| formula | symmetry | theory | unit cell dimension a [Å] | lattice parameter c [Å] |
|---|---|---|---|---|
| ErGdAl6 | R3m | PBE+U | 6.194 | 42.36 |